Computed values

We ran r2SCAN+rVV10 on Fe$_2$Ga$_2$Te$_5$ (space group Cmcm) and found that its density is 6.03 g/cm³, its energy above competing phases is 70 meV/atom, its cohesive energy is 3.35 eV/atom and its states at Fermi level is 0.46 per eV per atom.
We ran r²SCAN on Zn3(PO4)2 (space group P-1) and found that its density is 4.45 g/cm³, its energy above competing phases is 11 meV/atom and its cohesive energy is 4.73 eV/atom. In experiments on Zn3(PO4)2 (monoclinic), the density is 4 g/cm³ (288 K).
We ran r2SCAN+rVV10 on Pb5O4 (space group Pmmn) and found that its density is 9.57 g/cm³, its energy above competing phases is 14 meV/atom, its cohesive energy is 4.11 eV/atom and its states at Fermi level is 0.06 per eV per atom.
When Ni$_5$Pt$_6$ (space group P1) is calculated with r²SCAN, the density is 16.38 g/cm³, the energy above competing phases is 48 meV/atom, the cohesive energy is 5.30 eV/atom and the states at Fermi level is 0.79 per eV per atom.